Calculated properties

At the B3LYP-D4/C-PCM level, the fourth intermediate in the aqueous cleavage of the Si-N bond of SiF2-NH in the ring SiF2NH(SiH2NH) (a cluster model of silicon nitride) by water (helped by H3PO4) (3 further explicit waters, etchant at 1 mol/L, associative path; at this point: adduct) shows a Si-N distance (bond to the leaving group) of 1.805 Å.
At the RPBE level, TiSi2 (space group No. 63) (C49 (a < c < b), tension along [100] with the remaining stresses relaxed) (remark: not checked against measurements; in r2SCAN an instability sets in before the peak) shows an engineering tensile strain at the peak stress of 17.5 %.
According to r2SCAN+rVV10, the reaction O-Zr(NEtMe)3* + H2 → O-ZrH(NEtMe)2* + HNEtMe (co-reactant's ligand exchange; following O-H* + Zr(NEtMe)4 → O-Zr(NEtMe)3* + HNEtMe; the grafted Zr is bonded to one O and one OH of the surface) on α-cristobalite SiO2(101) with a single-silanol density of 4.9 nm⁻² (cell area 1.63 nm²) has a highest occupied level of the slab (after the step, with any gaseous product gone, relative to vacuum) of -5.19 eV, a lowest unoccupied level of the slab (after the step, with any gaseous product gone, relative to vacuum) of -1.18 eV and a change in the cell's outward dipole (after the step, with any gaseous product gone, from the surface before the step) of -0.02 e Å.
At the DFT (PBEsol) level, fcc Ir Σ3(112)[1-10] symmetrical tilt grain boundary with Ti solute (Γ = 1/0.72 atoms/nm²) (remark: only its sign in r2SCAN was checked against measurements) shows a Rice-Wang change in the work of separation per solute atom (negative if embrittling) (solute at its most stable site on either fracture surface) of -0.35 eV.
According to hybrid DFT (HSE06), a P(Si)-H(i) pair in hafnon (HfSiO4) (charge -1, spin 1/2, about C1 symmetry, nucleus: Hf with 8 O at 2.09 to 2.33 Å, 3.76 Å from the atom with the most spin) (remark: this charge is never the stable one; the isotropic part lacks core polarization) has an isotropic ¹⁷⁷Hf hyperfine coupling a of 13.5 MHz and an axial ¹⁷⁷Hf hyperfine coupling b (A∥ = a + 2b) of 1.49 MHz.
According to TASK, a C vacancy with added 2 H near the interface of nitrided SiO2 on the polar faces of 4H-SiC (interface 1, nitrided SiO2 against the Si face ((0001)) of 4H-SiC, 3.8 Å into the 4H-SiC) (remark: one site in one model; shallow levels aren't counted) has a stable charge with the Fermi level at the VBM of 4H-SiC of 2 e and a stable charge with the Fermi level at the CBM of 4H-SiC of -2 e.
At the HSE06 on r2SCAN geometries level, a Zn atom (bonded to 4 O; 2.43 Å from the defect) at interstitial H (charge -1; as a hydroxyl; nearest metals Zn at 2.4 Å, Zn at 2.5 Å, Zn at 2.5 Å, Zn at 2.8 Å and Zn at 3.1 Å) in amorphous Ga-Zn-O with Ga:Zn = 1:5 (remark: such values missed their lab check; a learned potential made the glass; it may ionize in a larger cell; metals trap two of the electrons, and in HSE06 such forms are almost never as stable as charge +1) shows a quadrupole coupling C_Q of ⁶⁷Zn of -13.3 MHz.
According to G0W0 from r2SCAN + r2SCAN relaxation energies, Sb(Zn) in MgZn3Se4 (space group No. 215) (ordered phase of the alloy) (remark: the host's gap may be too narrow; not converged with the cell's size; not checked against measurements) has a transition level above valence band (+2/+1) of 0.58 eV, a transition level above valence band (+1/0) of 2.24 eV and a transition level above valence band (0/-1) of 2.66 eV.